Calculations on the band of the antisymmetric deformation of CH3 bonded to Si (2 modes per cell) at the reacting site after the step SiH3CH3(g) → SiH2CH3* + H* (at neighbouring atoms of two dimers in one row (bare Si and bare Ge)) on clean Si(001)-2×1 (2.4 nm² cell) with r2SCAN+rVV10 (remark: not checked against measurements; this method's intensities are noisy on Si and Ge, and weak ones by twofold or more; the product may have lower forms) yield an infrared intensity per cell for polarization perpendicular to the surface of 0.1 km/mol.
With r2SCAN+rVV10, we obtain for the band of the symmetric C-H stretch of CH3 bonded to Si (9 modes per cell) on OSiMe3/OH-terminated a-SiO2 (2.1 and 2.1 groups/nm², respectively) (cell area 1.5 nm²) (remark: not checked against measurements; one small patch, and a learned potential made the glass) an infrared intensity per cell for polarization perpendicular to the surface of 13 km/mol.